The (11-20) surface of HgSnS (space group P3m1) (7.9 Å film) was studied in HSE12, where its calculated smallest direct gap equals 1.867 eV.
The neutral hydrogen interstitial in YbSi3 (space group I4/mmm) (64-atom supercell, Yb-rich conditions) was studied in HSE06 (remark: doubtful: it includes the strain energy of another functional's geometry), where its ΔEf equals 1.02 eV.
Cs2PbSn2Te4 (space group C2/m) was studied in SevenNet-l3i5 (machine-learned potential), where its formation energy from the elements equals -0.63 eV per atom.
a (10-11)-oriented Hf3N2 surface (space group R-3c) (4.6 Å thick film) was studied in LDA, where its average DOS within approximately ±0.2 eV of the Fermi level equals 0.478 states/eV per atom.
Within rev-vdW-DF2, a neutral tungsten vacancy defect in TiNbWN3 (space group P-6) (supercell size: 36 atoms) (remark: doubtful: the average over energy may be far from the value at the Fermi level itself, and can even change the other way) is found to have an average DOS within approximately ±0.4 eV of the Fermi level of 0.206 states/eV per atom.
Within LDA, a neutral Li vacancy in Li2BaMnV2O8 (space group P-3) (42-atom cell) is found to have a net spin magnetization integrated over the cell of 14 μB and a max. atomic spin moment ms of 3.994 μB.
Within HSE06, a (110)-oriented TiRu2Ni3Al4 surface (space group P4mm) (4.2 Å thick film) is found to have a calculated band gap of 0.00 eV.
Within HSE06, BaMnP2S8 (space group P-3) is found to have a hole conductivity effective mass (directional harmonic mean) of 1.010 m0 and a max. atomic spin moment ms of 3.555 μB.
Chlorine incorporated on the oxygen sublattice (next to 2 Mg, 2 V and 2 Zn) in Mg6VZnO8 (space group P4/mmm) (Cl doping level: 6.25%) was studied in HSE06 (remark: doubtful: the moment doesn't fit the electron count, so bands are partly filled on this k-mesh), where its calculated largest gap near EF equals 1.296 eV, its calculated E_gap (HOMO-LUMO) equals 0.000 eV, its net spin magnetization integrated over the cell equals 6.5 μB and its max. atomic spin moment ms equals 2.306 μB.
Ca2PdH4 (space group I4/mmm) was studied in LC-ωPBE, where its calculated largest gap near EF equals 3.892 eV and its calculated E_gap (HOMO-LUMO) equals 3.892 eV.
a (111)-oriented L12 TiIr3 surface (space group Pm-3m) (4.4 Å thick film) was studied in PBEsol+DMFT, where its largest long-lived d-shell local moment in the paramagnetic state equals 0.077 μB, its largest instantaneous d-electron local moment equals 1.556 μB and its ratio of the quasiparticle effective mass to the band mass equals 1.030.
Within v2-sregTM, chlorine incorporated on the sulfur sublattice (next to 2 Ta and 1 V) in Ta2MoVS8 (space group Pmm2) (Cl doping level: 12.5%) is found to have an average DOS within approximately ±0.4 eV of the Fermi level of 0.424 states/eV per atom, a spin polarisation of the electronic states near the Fermi level of -7.01 %, a net spin magnetization integrated over the cell of 0.744 μB and a max. atomic spin moment ms of 0.660 μB.